* Pt1 Si4 Ta1 Ti2 (#47): DFT (PBE) formation energy -0.42 eV per atom
* IrCoSi2 (P21), on the lattice of IrCoGe2: DFT (PBE) calculated band gap E$_{g}$ 0.00 eV